DFT results

Crystal	System	Method	Remark	Reaction energy of the ligand's uptake [eV]
fluorinated β-Ga2O3(010), with 11.6 F per nm²	reaction Ga(dmae)* + F* + Hdmae(g) → Ga(dmae)2* + HF(g) (dmae = 2-dimethylaminoethoxide) at a top Ga atom (originally bonded to 3 F and 2 O), 1.37 nm² cell	r2SCAN+rVV10	not checked against measurements; a state may be metastable; the surface is metastable, as it has a lower form	-0.65
amorphous Al2O3 with 7.2 F per nm²	reaction Al(Me2amd)* + F* + H(Me2amd)(g) → Al(Me2amd)2* + HF(g) (Me2amd = N,N'-dimethylacetamidinate) at a top Al atom (originally bonded to 2 O and 2 F), 1.11 nm² cell	rev-vdW-DF2//r2SCAN+rVV10	not checked against measurements; crowded by its periodic images; one patch of a glass that a learned potential made; the surface is metastable, as it has a lower form	0.63
HfF₄ (amorphous)	reaction Hf* + F* + SiCl4(g) → HfCl* + SiFCl3(g) at a top Hf atom (originally bonded to 6 F), cell area 1.39 nm²	HSE06-D3(BJ)//r2SCAN+rVV10	not checked against measurements; one site of one small amorphous model	-0.33
β-ZrF4(100)	reaction Zr(OCH3)* + F* + CH3OH(g) → Zr(OCH3)2* + HF(g) at a top Zr atom (originally bonded to 6 F), 1.54 nm² cell	r2SCAN+rVV10	not checked against measurements; a state may be metastable	0.28
amorphous HfO₂ with 6.7×10¹⁴ F atoms/cm²	reaction Hf(CO)* + CO(g) → Hf(CO)2* at a top Hf atom (originally bonded to 5 F and 1 O), cell area 1.19 nm²	HSE06-D3(BJ)//r2SCAN+rVV10	not checked against measurements; a state may be metastable; one patch of a glass that a learned potential made; the surface is metastable, as it has a lower form	0.11
fluorinated wurtzite ZnO(10-10), with 11.9 F per nm²	reaction Zn(CH3CN)* + CH3CN(g) → Zn(CH3CN)2* at a top Zn atom (originally bonded to 4 F and 1 O), 1.34 nm² cell	HSE06-D3(BJ)//r2SCAN+rVV10	not checked against measurements; the surface is metastable, as it has a lower form	-0.82
AlF₃ (amorphous)	reaction Al(CH3)* + F* + CH4(g) → Al(CH3)2* + HF(g) at a top Al atom (originally bonded to 5 F), cell area 1.39 nm²	RPBE//r2SCAN+rVV10	not checked against measurements; a state may be metastable; one site of one small amorphous model	3.14
Ir(111) with an adatom	reaction Ir* + HCOOH(g) → Ir(HCOO)* + 0.5 H2(g) at the added Ir atom (originally bonded to 3 Ir), 1.59 nm² cell	rev-vdW-DF2//r2SCAN+rVV10	not checked against measurements; its electronic state is in doubt	-1.41
NiCl₂(101̄4)	reaction Ni* + Cl* + H2(g) → NiH* + HCl(g) at a top Ni atom (originally bonded to 5 Cl), cell area 1.44 nm²	ωB97M-V//r2SCAN+rVV10	not checked against measurements; a state may be metastable	1.81
adsorbate-free rutile-type SnO₂(110)	reaction Sn(CH3COO)* + CH3COOH(g) → Sn(CH3COO)2* + H* (on O) at a top Sn atom (originally bonded to 5 O), cell area 1.29 nm²	HSE06-D3(BJ)//r2SCAN+rVV10	not checked against measurements; a state may be metastable; sensitive to the slab's thickness	-0.74
LiF(100)	reaction Li* + F* + Zn(C2H5)2(g) → Li(C2H5)* + ZnF(C2H5)(g) at a top Li atom (originally bonded to 5 F), 1.18 nm² cell	HSE06-D3(BJ)//r2SCAN+rVV10	not checked against measurements	2.41
LaF₃(0001)	reaction LaBr* + F* + HBr(g) → LaBr2* + HF(g) at a top La atom (originally bonded to 9 F), cell area 1.33 nm²	ωB97M-V//r2SCAN+rVV10	not checked against measurements	-0.28
fluorinated (1̄11) facet of m-ZrO₂ carrying 18.0 F per square nanometre	reaction ZrCl2* + F* + HCl(g) → ZrCl3* + HF(g) at a top Zr atom (originally bonded to already come out onto the surface, 6.4 Å from its site, and has 6 F), rebuilt surface structure, A_cell = 1.33 nm²	ωB97M-V//r2SCAN+rVV10	not checked against measurements; the surface has many rebuilt forms, and lower ones may exist; the surface is metastable, as it has a lower form	0.26
CuI(110)	reaction Cu* + CO(g) → Cu(CO)* at a top Cu atom (originally bonded to 3 I), 1.52 nm² cell	rev-vdW-DF2//r2SCAN+rVV10	not checked against measurements	-0.87
β-ZrF4(-111)	reaction Zr* + F* + Si(CH3)3(OCH3)(g) → Zr(OCH3)* + SiF(CH3)3(g) at a top Zr atom (originally bonded to 6 F), 1.80 nm² cell	RPBE//r2SCAN+rVV10	not checked against measurements	-0.42
SrF₂(111)	reaction Sr* + pyridine(g) → Sr(py)* (py = pyridine) at a top Sr atom (originally bonded to 7 F), cell area 1.29 nm²	rev-vdW-DF2//r2SCAN+rVV10	not checked against measurements	-0.55